Calculated properties

Crystal & Space group & Method & Calculated band gap [eV] \\
\hline
Li$_{2}$LuSbS$_{4}$ & C2 & HSE06 hybrid DFT & 1.24 \\
Na$_{2}$AgAs & Cmcm & r²SCAN+rVV10 & 1.00 \\